* InGaZnO4 (amorphous), O atom (bonded to 1 In, 1 Ga and 2 Zn; 2.91 Å from the defect) at an O vacancy holding one H (charge -1; as H on metal; the missing O was bonded to 1 In and 3 Zn; nearest metals In at 1.4 Å, Zn at 2.2 Å, Zn at 2.4 Å, Zn at 3.0 Å and In at 3.2 Å): HSE06 on r2SCAN geometries (remark: such values missed their lab check; a learned potential made the glass; metals trap two of the electrons, and in HSE06 such forms are almost never as stable as charge +1; includes a lasting rearrangement of the glass) ¹⁷O quadrupole coupling constant (C_Q) 3.31 MHz
* amorphous In-Ga-Zn oxide (In:Ga:Zn = 1:1:4), O atom (bonded to 4 Zn; 3.59 Å from the defect) at an O vacancy (charge 0; the missing O was bonded to 4 Zn; nearest metals Zn at 1.7 Å, Zn at 1.9 Å, Zn at 1.9 Å, Zn at 3.0 Å and In at 3.4 Å): DFT (r2SCAN) (remark: such values missed their lab check; a learned potential made the glass; the sign means little, as η is near 1) ¹⁷O quadrupole coupling constant (C_Q) -1.29 MHz, quadrupolar asymmetry 0.95
* amorphous In-Ga oxide (In:Ga = 1:5), O atom (bonded to 2 In and 2 Ga at 1.88 to 2.40 Å), defect-free, quenched sample 2: r2SCAN with semicore states (remark: such values missed their lab check; a learned potential made the glass) ¹⁷O quadrupole coupling constant (C_Q) -4.11 MHz
* amorphous oxide with a metal composition of In:Ga:Zn = 1:3:6, O atom (bonded to 1 In and 2 Zn at 1.97 to 2.11 Å), defect-free, quenched sample 3: LAK on r2SCAN geometries (remark: such values missed their lab check; a learned potential made the glass) ¹⁷O quadrupole coupling constant (C_Q) 4.21 MHz
* amorphous oxide with a metal composition of In:Ga:Zn = 2:1:1, O atom (bonded to 3 In at 2.05 to 2.20 Å), defect-free, quenched sample 1: r2SCAN with semicore states (remark: such values missed their lab check; a learned potential made the glass; the sign means little, as η is near 1) ¹⁷O quadrupole coupling constant (C_Q) -3.93 MHz
* amorphous oxide with a metal composition of In:Ga:Zn = 2:2:1, O atom (bonded to 3 In and 1 Ga; 3.96 Å from the defect) at interstitial H (charge +1; as a hydroxyl; nearest metals In at 2.3 Å, In at 2.6 Å, In at 2.7 Å, In at 2.7 Å and Ga at 3.0 Å): DFT (r2SCAN) (remark: such values missed their lab check; a learned potential made the glass; includes a lasting rearrangement of the glass) ¹⁷O quadrupole coupling constant (C_Q) 2.40 MHz, quadrupolar asymmetry 0.53
* amorphous In-Ga-Zn oxide (In:Ga:Zn = 2:3:1), O atom (bonded to 3 Ga; 3.59 Å from the defect) at an O vacancy (charge 0; the missing O was bonded to 2 In and 1 Ga; nearest metals In at 2.2 Å, In at 2.3 Å, Ga at 2.9 Å, In at 3.0 Å and Zn at 3.4 Å): LAK on r2SCAN geometries (remark: such values missed their lab check; a learned potential made the glass; it may ionize in a larger cell) ¹⁷O quadrupole coupling constant (C_Q) 5.12 MHz